Calculated properties

With r2SCAN+U, we obtain for Ca2W3O8 (Cm) an E_hull of 170 meV/atom and a crystal density of 7.69 g/cm3.
With DFT (r2SCAN), we obtain for Hf3Zr3PtBi2 (P-62m) a mean atoms-in-molecules (AIM) basin volume for Hf of 18.0 Å³, a mean atoms-in-molecules (AIM) basin volume for Zr of 18.5 Å³, a mean atoms-in-molecules (AIM) basin volume for Pt of 28.2 Å³ and a mean atoms-in-molecules (AIM) basin volume for Bi of 31.8 Å³.
Calculations on YFeB4 (Pbam) with DFT (r2SCAN) yield a density of states at the Fermi level of 0.20 per eV per atom.
With r2SCAN shifted to the HSE06 gap, we obtain for SrLa2ZnO5 (I4/mcm) a refractive index at 589 nm (E ⊥ c) of 2.06 and a real part of the refractive index for E ∥ c at 589 nm of 2.03.